DFT results

Calculations on LiHNb$_2$O$_6$ in No. 146 with WC yield a volume per atom of 9.7 Å³ per atom.

With GFN1-xTB (tight binding), we obtain for VTiCN in No. 160 (-1% [1$\bar{1}$00] uniaxial strain) a volume per atom of 8.7 Å³ per atom.